Computed values

| compound | space group | system | theory | remark | result |
|---|---|---|---|---|---|
| TaWS3Se | P1 | - | DFT-LDA | - | density of states within about 0.4 eV of the Fermi level 0.470 states/eV per atom |
| Hf2TaNi (110) | P4/mmm | 8.8 Å slab | DFT (PBEsol) | - | density of states within about 0.2 eV of the Fermi level 1.189 states/eV per atom |
| ordered In0.5Ga0.5F3 (11-20) | R-3 | 12.9 Å slab | HSE06 hybrid DFT | - | ionization potential 11.44 eV |
| AgIn2Te3I | P1 | neutral antisite tellurium on the iodine sublattice (Te_I), 28-atom host supercell | HSE06 hybrid DFT | - | theoretical widest gap near the Fermi level 0.847 eV; theoretical gap between filled and empty levels 0.288 eV; net spin moment of the cell 1 μB; largest spin moment on one atom 0.374 μB |
| MgWPd6 | P4/mmm | neutral antisite magnesium on the palladium sublattice (Mg_Pd) (next to 2 Mg, 8 Pd and 2 W), 32-atom host supercell | DFT (PBEsol) | - | density of states within about 0.4 eV of the Fermi level 0.544 states/eV per atom |
| NbPd8 | I4/mmm | - | r2SCAN meta-GGA | - | density of states within about 0.2 eV of the Fermi level 0.714 states/eV per atom |
| ZrCuGe | P4/nmm | - | PET-OMat-S (machine-learned potential) | - | volume 16.5 Å³ per atom |
| Ca4RhAu3 (10-10) | R-3m | 4.3 Å slab | DFT (PBEsol) | - | surface energy 0.83 J/m² |
| LaCuZnGa2 | I-4m2 | - | PET-MAD-S 1.6 (machine-learned potential) | - | shear modulus (Hill average) 38.96 GPa; Young's modulus (Hill average) 100.5 GPa; elastic constant C11 141.7 GPa; elastic constant C12 38.11 GPa; elastic constant C13 58.73 GPa; elastic constant C33 121.9 GPa |
| SrMg2Pt (11-20) | R3m | 6.9 Å slab | vdW-DF3-opt1 | doubtful: it includes the strain energy of another functional's geometry | surface energy 0.80 J/m² |
| Zr5Sb3Se | P6_3/mcm | neutral zirconium vacancy (V_Zr) (5-fold site), 36 atoms per supercell, pure elements as reference | DFT (PBEsol) | - | defect formation energy 1.36 eV |
| Ta2MoPd | P4/mmm | (110) surface, 6.9 Å film | r2SCAN meta-GGA | doubtful | density of states within about 0.2 eV of the Fermi level 0.656 states/eV per atom |
| Mg14AlSn | Amm2 | neutral antisite aluminum on the magnesium sublattice (Al_Mg) (site 2 of 7), 32-atom host supercell | r2SCAN meta-GGA | doubtful | density of states within about 0.4 eV of the Fermi level 0.378 states/eV per atom |
| Tl2SeCl2Br4 (101) | I4/m | 5.8 Å slab | EV93 | - | theoretical smallest direct gap 2.352 eV |
| ordered Sc0.4In0.4Al0.2N | R-3m | neutral indium vacancy (V_In), 40-atom host supercell | r2SCAN meta-GGA | doubtful: the moment doesn't fit the electron count, so bands are partly filled on this k-mesh | net spin moment of the cell 1.285 μB; largest spin moment on one atom 0.430 μB |
| MgCu2GeSe4 | I-42m | - | PBEsol+D3 | - | theoretical band gap 0.17 eV |
| bismuth selenobromide (BiSeBr) | P6_3mc | two-dimensional crystal, 1L nanosheet | PBEsol+D3 | doubtful | electron affinity 5.01 eV |
| NaCaVO4 | Cmcm | niobium-on-vanadium substitution (Nb_V), site fraction 1/4 | DFT (PBEsol) | - | theoretical widest gap near the Fermi level 3.705 eV; theoretical gap between filled and empty levels 3.705 eV |
| VSnPt2Se8 | P2/m | lead-on-tin substitution (Pb_Sn), site fraction 1/4 | rVV10 | doubtful: the cells may differ in a second way, such as a distortion that only some of them made, so their differences needn't come from the stated change | density of states within about 0.4 eV of the Fermi level 0.385 states/eV per atom; spin polarisation near the Fermi level 31.47 %; net spin moment of the cell 3.769 μB; largest spin moment on one atom 1.089 μB |
| Ir2AuTe4 | Fd-3m | neutral iridium vacancy (V_Ir), 56 atoms per supercell, pure elements as reference | r2SCAN meta-GGA | - | defect formation energy 2.02 eV |
| MnRuNiAl (110) | F-43m | 6.2 Å slab | SOGGA | - | net moment 0.93 μB per atom |
| Mn2Al | I4/mmm | rhenium-on-manganese substitution (Re_Mn), site fraction 1/18 | r2SCAN+rVV10 | - | substitution energy -0.09 eV |
| ScPoBr | Pmmn | two-dimensional crystal, 1L nanosheet | r2SCAN+D3(BJ) | - | ionization potential 4.90 eV |
| ordered PbSe0.375Te0.625 | Pmm2 | neutral lead vacancy (V_Pb) (site 2 of 6), 32 atoms per supercell, pure elements as reference | r2SCAN meta-GGA | - | defect formation energy 2.19 eV |